DFT results

B3LYP-D4/C-PCM predicts that the first transition state in the aqueous cleavage of the Ge-H bond of Ge(GeH3)(OH)2-H (a cluster model of germanium) by water (3 further explicit waters, in pure water, associative path; at this point: Ge-O forms and 2 H transfers) has a distance between the central Ge and the leaving H of 1.542 Å, an imaginary-mode frequency νi (magnitude) of 677 cm^-1, a d(Ge–O) of the forming bond of 2.049 Å and an angle of the bond being formed to the leaving-group bond of 89 degrees.